Calculated properties

Q: What does optB88-vdW give for orthorhombic HfZrTi2Ge4Si4 (C222)?
A: The D(E) averaged from about 0.4 eV below to about 0.4 eV above EF is 0.366 states/eV per atom.